Calculated properties

## non-crystalline In-Ga oxide of metal composition In:Ga = 3:1, metal with a share of the trapped electrons at an O vacancy (charge 0)
LAK ΔSCF on r²SCAN geometries results
remark: not checked against measurements; a learned potential made the glass; some sites may ionize in a larger cell; some sites aren't minima in HSE06; some sites include a lasting rearrangement of the glass
In 3d XPS binding-energy shift from the element's average in the defect-free film (mean over 16 In-occupied sites): -0.38 eV
lowest In 3d binding energy shift among 16 In sites with respect to the In average in the defect-free film: -0.57 eV
ΔBE(In 3d) relative to the In mean in the defect-free film (max of 16 In sites): -0.07 eV
1σ of the In 3d CLS (N = 16 sites with In as that atom): 0.13 eV
In 3d ⟨ΔEb⟩ over the 3 sites with bonds to 3 O (zero at the mean In binding energy of the film without defects): -0.48 eV
In 3d ⟨ΔEb⟩ over the 8 sites with bonds to 4 O (zero at the mean In binding energy of the film without defects): -0.39 eV

## amorphous In-Ga oxide (In:Ga = 1:1), nearest metal to an H on metal at interstitial H (charge -1)
LAK ΔSCF on r²SCAN geometries results
remark: not checked against measurements; a learned potential made the glass; without the cell's charged background, about 0.2 eV higher per unit of positive charge; some sites include a lasting rearrangement of the glass; most sites probably have a lower form
lowest In 3d binding energy shift among 6 In sites with respect to the In average in the defect-free film: -0.80 eV
ΔBE(In 3d) relative to the In mean in the defect-free film (max of 6 In sites): 0.15 eV

## amorphous InGaZnO4, In atom (neighbours O at 2.05, 2.11, 2.22, 2.25, 2.27 and 2.61 Å; nearest metal Zn at 3.04 Å; 2.66 Å from the defect) at interstitial H (charge +1; as a hydroxyl; nearest metals Ga at 2.4 Å, In at 2.5 Å, In at 2.7 Å, In at 2.9 Å and In at 3.0 Å)
LAK ΔSCF on r²SCAN geometries results
remark: not checked against measurements; a learned potential made the glass; without the cell's charged background, about 0.2 eV higher per unit of positive charge
In 3d binding energy relative to the average for indium in the defect-free film: 0.28 eV

## amorphous oxide with a metal composition of In:Ga:Zn = 2:1:1, In atom (with a share of the trapped electrons; neighbours O at 2.05, 2.12 and 2.16 Å; nearest metal Ga at 2.69 Å; 1.92 Å from the defect) at an O vacancy (charge 0; the missing O was bonded to 1 In, 1 Ga and 1 Zn; nearest metals Ga at 1.5 Å, In at 1.9 Å, Zn at 2.5 Å, Ga at 3.4 Å and Zn at 3.5 Å)
HSE06 ΔSCF on r²SCAN geometries results
remark: not checked against measurements; a learned potential made the glass
In 3d binding energy relative to the average for indium in the defect-free film: -0.32 eV

## amorphous In-Ga-Zn oxide (In:Ga:Zn = 3:1:2), In atom (with a share of the trapped electrons; neighbours O at 2.23, 2.34, 2.36 and 2.60 Å; nearest metal In at 3.09 Å; 1.5 Å from the defect) at an O vacancy holding one H (charge -1; as H on metal; the missing O was bonded to 3 In; nearest metals In at 1.5 Å, In at 2.2 Å, Ga at 2.5 Å, In at 2.7 Å and In at 3.5 Å)
HSE06 ΔSCF on r²SCAN geometries results
remark: not checked against measurements; a learned potential made the glass; it may ionize in a larger cell; metals trap two of the electrons, and in HSE06 such forms are almost never as stable as charge +1; includes a lasting rearrangement of the glass; without the cell's charged background, about 0.2 eV higher per unit of positive charge
In 3d binding energy relative to the average for indium in the defect-free film: -0.43 eV

## amorphous oxide with a metal composition of In:Ga:Zn = 4:1:1, In atom (neighbours O at 2.06, 2.25, 2.26, 2.27 and 2.29 Å; H at 1.83 Å; nearest metal Zn at 3.12 Å; 1.83 Å from the defect) at interstitial H (charge -1; as H on metal; nearest metals In at 1.8 Å, In at 2.0 Å, In at 2.9 Å, In at 3.0 Å and Ga at 3.0 Å)
HSE06 ΔSCF on r²SCAN geometries results
remark: not checked against measurements; a learned potential made the glass; usually not the lowest form at this charge; without the cell's charged background, about 0.2 eV higher per unit of positive charge
In 3d binding energy relative to the average for indium in the defect-free film: -0.33 eV

## non-crystalline In-Zn oxide of metal composition In:Zn = 1:1, In atom (with a share of the trapped electrons; neighbours O at 2.08, 2.15, 2.26 and 2.31 Å; nearest metal In at 2.87 Å; 2.76 Å from the defect) at interstitial H (charge -1; as a hydroxyl; nearest metals Zn at 2.5 Å, Zn at 2.6 Å, Zn at 2.7 Å, In at 2.8 Å and Zn at 3.0 Å)
LAK ΔSCF on r²SCAN geometries results
remark: not checked against measurements; a learned potential made the glass; it may ionize in a larger cell; metals trap two of the electrons, and in HSE06 such forms are almost never as stable as charge +1; includes a lasting rearrangement of the glass; without the cell's charged background, about 0.2 eV higher per unit of positive charge
In 3d binding energy relative to the average for indium in the defect-free film: -0.90 eV

## amorphous oxide with a metal composition of In:Ga:Zn = 1:1:4, In atom (neighbours O at 2.09, 2.12, 2.17, 2.19, 2.35 and 2.46 Å; nearest metal Zn at 2.97 Å; 3.96 Å from the defect) at interstitial H (charge +1; as a hydroxyl; nearest metals Zn at 2.4 Å, Ga at 2.5 Å, Zn at 2.7 Å, Zn at 2.7 Å and Zn at 2.7 Å)
LAK ΔSCF on r²SCAN geometries results
remark: not checked against measurements; a learned potential made the glass; includes a lasting rearrangement of the glass; without the cell's charged background, about 0.2 eV higher per unit of positive charge
In 3d binding energy relative to the average for indium in the defect-free film: 0.20 eV

## amorphous oxide with a metal composition of In:Ga:Zn = 2:2:1, In atom (with a share of the trapped electrons; neighbours O at 2.15, 2.17, 2.19 and 2.30 Å; nearest metal In at 2.91 Å; 2.95 Å from the defect) at interstitial H (charge -1; as a hydroxyl; nearest metals Zn at 2.5 Å, Ga at 2.5 Å, In at 2.8 Å, Zn at 2.8 Å and In at 3.0 Å)
r²SCAN ΔSCF results
remark: not checked against measurements; a learned potential made the glass; metals trap two of the electrons, and in HSE06 such forms are almost never as stable as charge +1; without the cell's charged background, about 0.2 eV higher per unit of positive charge
In 3d binding energy relative to the average for indium in the defect-free film: -0.16 eV

## amorphous oxide with a metal composition of In:Ga:Zn = 5:1:3, In atom (neighbours O at 2.03, 2.10, 2.25 and 2.26 Å; H at 1.85 Å; nearest metal Zn at 3.10 Å; 1.85 Å from the defect) at an O vacancy holding one H (charge +1; as H on metal; the missing O was bonded to 3 In and 1 Zn; nearest metals In at 1.9 Å, In at 2.5 Å, In at 2.5 Å, Zn at 2.6 Å and In at 3.3 Å)
HSE06 ΔSCF on r²SCAN geometries results
remark: not checked against measurements; a learned potential made the glass; includes a lasting rearrangement of the glass; without the cell's charged background, about 0.2 eV higher per unit of positive charge
In 3d binding energy relative to the average for indium in the defect-free film: 0.20 eV

## amorphous oxide with a metal composition of In:Ga:Zn = 1:4:1, In atom (neighbours O at 2.03, 2.07, 2.12, 2.15 and 2.26 Å; nearest metal Ga at 2.97 Å), sample 1, generated by quenching, no defect introduced
r²SCAN ΔSCF results
remark: not checked against measurements; a learned potential made the glass
In 3d binding energy relative to the average for indium in the defect-free film: 0.01 eV

## amorphous oxide with a metal composition of In:Ga:Zn = 3:1:1, In atom (with a share of the trapped electrons; neighbours O at 2.01, 2.15, 2.17 and 2.36 Å; nearest metal Ga at 2.63 Å; 1.63 Å from the defect) at an O vacancy holding one H (charge -1; as H on metal; the missing O was bonded to 2 In and 2 Zn; nearest metals Ga at 1.6 Å, In at 1.6 Å, Zn at 2.1 Å, Ga at 3.2 Å and Zn at 3.4 Å)
r²SCAN ΔSCF results
remark: not checked against measurements; a learned potential made the glass; it may ionize in a larger cell; metals trap two of the electrons, and in HSE06 such forms are almost never as stable as charge +1; without the cell's charged background, about 0.2 eV higher per unit of positive charge
In 3d binding energy relative to the average for indium in the defect-free film: -0.78 eV

## bixbyite indium oxide (No. 206), In vacancy neighboring H at an interstitial site, charge -2, on the In site with 6 O at 2.13 to 2.23 Å, atom: In with 6 O at 2.08 to 2.26 Å, 3.3 Å from the defect
r²SCAN ΔSCF results
remark: such values missed their lab check, which had only other elements
In 3d core-level shift relative to the same site in the perfect crystal: -1.00 eV
In 3d core-level binding energy shift relative to the average over In sites in the perfect crystal: -1.04 eV
initial-state component of the indium 3d XPS chemical shift, referenced to the same crystallographic site in the defect-free host: -1.01 eV
ΔEB(In 3d) due to final-state effects (vs. the same site in the pristine host): 0.01 eV

## amorphous oxide with a metal composition of In:Ga:Zn = 2:3:1, In atom (with a share of the trapped electrons; neighbours O at 2.15, 2.17, 2.18, 2.22 and 2.31 Å; nearest metal Ga at 2.84 Å; 2.53 Å from the defect) at an O vacancy holding one H (charge -1; as H on metal; the missing O was bonded to 1 In and 2 Ga; nearest metals Ga at 1.6 Å, Ga at 2.2 Å, In at 2.5 Å, Ga at 2.7 Å and Ga at 3.5 Å)
LAK ΔSCF on r²SCAN geometries results
remark: not checked against measurements; a learned potential made the glass; it may ionize in a larger cell; metals trap two of the electrons, and in HSE06 such forms are almost never as stable as charge +1; without the cell's charged background, about 0.2 eV higher per unit of positive charge
In 3d binding energy relative to the average for indium in the defect-free film: -0.14 eV

## amorphous oxide with a metal composition of In:Ga:Zn = 4:2:3, In atom (with a share of the trapped electrons; neighbours O at 2.11, 2.13, 2.14, 2.22 and 2.39 Å; nearest metal In at 2.99 Å; 2.27 Å from the defect) at an O vacancy (charge 0; the missing O was bonded to 3 In and 1 Zn; nearest metals In at 1.9 Å, In at 2.2 Å, Zn at 2.3 Å, In at 2.3 Å and Zn at 3.2 Å)
r²SCAN ΔSCF results
remark: not checked against measurements; a learned potential made the glass; it may ionize in a larger cell
In 3d binding energy relative to the average for indium in the defect-free film: -0.29 eV

## amorphous In-Ga-Zn oxide (In:Ga:Zn = 2:1:2), In atom (with a share of the trapped electrons; neighbours O at 2.15, 2.15, 2.17 and 2.20 Å; nearest metal Zn at 2.73 Å; 1.88 Å from the defect) at an O vacancy (charge 0; the missing O was bonded to 1 In, 1 Ga and 2 Zn; nearest metals Zn at 1.5 Å, Ga at 1.7 Å, In at 1.9 Å, Zn at 2.6 Å and Zn at 3.6 Å)
LAK ΔSCF on r²SCAN geometries results
remark: not checked against measurements; a learned potential made the glass
In 3d binding energy relative to the average for indium in the defect-free film: -0.19 eV

## amorphous oxide with a metal composition of In:Ga:Zn = 1:2:1, In atom (neighbours O at 2.09, 2.13, 2.14, 2.16, 2.20 and 2.24 Å; nearest metal In at 3.09 Å), sample 1, generated by quenching, no defect introduced
LAK ΔSCF on r²SCAN geometries results
remark: not checked against measurements; a learned potential made the glass
In 3d binding energy relative to the average for indium in the defect-free film: -0.56 eV

## amorphous oxide with a metal composition of In:Ga:Zn = 5:1:6, In atom (neighbours O at 2.05, 2.07, 2.16, 2.19 and 2.22 Å; nearest metal In at 3.14 Å), sample 2, generated by quenching, no defect introduced
LAK ΔSCF on r²SCAN geometries results
remark: not checked against measurements; a learned potential made the glass
In 3d binding energy relative to the average for indium in the defect-free film: 0.12 eV

## non-crystalline In-Zn oxide of metal composition In:Zn = 1:2, In atom (with a share of the trapped electrons; neighbours O at 2.07, 2.11, 2.26 and 2.33 Å; nearest metal In at 3.05 Å; 2.78 Å from the defect) at interstitial H (charge -1; as a hydroxyl; nearest metals Zn at 2.4 Å, Zn at 2.5 Å, In at 2.6 Å, In at 2.6 Å and In at 2.8 Å)
r²SCAN ΔSCF results
remark: not checked against measurements; a learned potential made the glass; it may ionize in a larger cell; metals trap two of the electrons, and in HSE06 such forms are almost never as stable as charge +1; includes a lasting rearrangement of the glass; without the cell's charged background, about 0.2 eV higher per unit of positive charge
In 3d binding energy relative to the average for indium in the defect-free film: -0.53 eV

## indium phosphide, B-for-In substitution, charge 0, atom: In with 4 P at 2.55 to 2.62 Å, 4.0 Å from the defect
r²SCAN ΔSCF results
remark: such values missed their lab check, which had only other elements; one k-point can split like atoms by about 0.3 eV
In 3d core-electron binding energy shift (ΔCEBE) relative to the pristine lattice: 0.03 eV
initial-state component of the indium 3d XPS chemical shift, referenced to the defect-free host: 0.04 eV
ΔEB(In 3d) due to final-state effects (vs. the pristine host): -0.01 eV

## a-HfO₂/a-InGaZnO₄ stack, In atom (bonded to 4 O at 2.01 to 2.18 Å; 2.4 Å from the defect's centre; 1.5 Å into the amorphous InGaZnO4 from the interface) at an O vacancy with added F (charge +1; 2.6 Å into the amorphous InGaZnO4 from the interface) in a stack
PBEsol ΔSCF on HSE06 geometries results
remark: atoms' shifts narrowly missed their lab check; one small model of the interface; includes a wider rearrangement of the stack
ΔBE (In 3d, same atom, with defect minus without): 0.39 eV
ΔEB^initial(In 3d) vs. the same atom without the defect: 0.38 eV
final-state (screening) contribution to the In 3d binding energy shift relative to the same atom in the defect-free structure: 0.01 eV

## amorphous oxide with a metal composition of In:Ga:Zn = 10:1:1, metal with a share of the trapped electrons at an O vacancy (charge 0)
HSE06 ΔSCF on r²SCAN geometries results
remark: not checked against measurements; a learned potential made the glass; most sites may ionize in a larger cell; some sites include a lasting rearrangement of the glass
In 3d XPS binding-energy shift from the element's average in the defect-free film (mean over 27 In-occupied sites): -0.39 eV
lowest In 3d binding energy shift among 27 In sites with respect to the In average in the defect-free film: -0.92 eV
ΔBE(In 3d) relative to the In mean in the defect-free film (max of 27 In sites): 0.20 eV
1σ of the In 3d CLS (N = 27 sites with In as that atom): 0.27 eV
In 3d ⟨ΔEb⟩ over the 3 sites with bonds to 3 O (zero at the mean In binding energy of the film without defects): -0.09 eV
In 3d ⟨ΔEb⟩ over the 15 sites with bonds to 4 O (zero at the mean In binding energy of the film without defects): -0.46 eV